Calculated properties

According to GLLB-SC, Sn3TiS4Se4 (P-3m1) has a hole mass (harmonic mean over directions) of 0.570 m_e.
According to PBE+D3(BJ), HfZrCl8 (P2) (remark: doubtful) has a hole mass (harmonic mean over directions) of 2.034 m_e.